DFT results

Formula & Space group & Case & Theory & Remark & Result \\
\hline
Cl6 Hg1 Mg1 Zn1 & Cm & - & LDA & - & electron effective mass 0.89 electron masses \\
Cr1 Cu2 N1 Sc1 & P4/mmm & - & r2SCAN+SOC & doubtful: a reported test of magnetic order or of stability may not show what is said of it & largest spin moment on one atom 2.823 μB \\
ZrTi3Au4 & P4mm & - & PBEsol & doubtful & electron-phonon coupling constant λ 0.250 \\
Al1 Fe1 Ni1 Ti1 & F$\bar{4}$3m & under biaxial strain of +3% in the (001) plane & mBEEF & - & magnetic moment 0.25 μB per atom \\
W2Co6AlCu3 & I4mm & - & PBEsol & - & energy of mixing from WCo3Al2 and WCo3Cu2 in the P4/mmm structure 1.871 meV/atom; Poisson's ratio (Hill average) 0.308; longitudinal speed of sound in a polycrystal 5.591 km/s; transverse speed of sound in a polycrystal 2.944 km/s; elastic Debye temperature 433.0 K \\
Cr1 Mn1 Nb2 & Fm$\bar{3}$m & - & r²SCAN & - & Poisson's ratio (Hill average) 0.331; longitudinal speed of sound in a polycrystal 6.350 km/s; transverse speed of sound in a polycrystal 3.194 km/s; elastic Debye temperature 438.3 K \\
LaPbSbO6 & P312 & at 10 GPa & r²SCAN & - & static dielectric constant 17.2 \\
As1 Ru1 Te1 & P2$_{1}$/c & - & DD-RSH-CAM+SOC & - & calculated smallest direct gap 1.688 eV \\
B2 Ga1 N2 P1 & P3m1 & at the lattice parameters of AlB$_{2}$N$_{2}$P & HSE06+D3(BJ) & - & calculated band gap 0.00 eV \\
As1 B5 N2 Sb2 & Cm & - & HSE06 & - & calculated band gap 0.00 eV \\
F6 Hg1 Na3 & R3 & at a pressure of 12 GPa & PBEsol & - & volume 11.8 Å³ per atom \\
epsilon-Ag3Sn & Pmmn & +1.5% uniaxial strain along [010] & PET-MAD-S 1.6 (machine-learned potential) & without LO-TO splitting & highest zone-center phonon 151 cm⁻¹ \\